1. ZrCl4 on amorphous SiO2 with 4.1 Si-CH3 groups/nm², adsorbed as the whole molecule, 0.69 per square nanometre: r2SCAN+rVV10 (remark: one small patch, and a learned potential made the glass; at best metastable, as a reacted form is lower in r2SCAN+rVV10) substrate deformation energy E_def,sub 0.26 eV, energy cost of distorting the adsorbate from its free geometry to its adsorbed geometry 0.82 eV, adsorbate-surface interaction energy relative to the deformed fragments -2.02 eV, Ec^nl contribution to E_ads -0.42 eV, ZPE change on adsorption 0.02 eV, largest harmonic wavenumber of the adsorbed species 392 cm^-1